Simulation summary

MgZn2-type Os2Er
functional: r2SCAN
width of the hyperbolic region: 0.00 eV
average interband contribution to Im(ε) in the 800–2500 nm range: 49

In2Pd2Sr in I4/mmm
functional: r2SCAN
width of the hyperbolic region: 0.00 eV
average interband contribution to Im(ε) in the 800–2500 nm range: 39